First-principles data

[HSE06] Ag2ZnGeTe4 [I-4], Si substituting for Ge, 1 in 4: computed largest energy gap near the Fermi level = 1.028 eV, computed highest occupied to lowest unoccupied eigenvalue gap = 1.028 eV
[r2SCAN] RbC3O3 [C2/m]: computed largest energy gap near the Fermi level = 2.781 eV, computed highest occupied to lowest unoccupied eigenvalue gap = 1.112 eV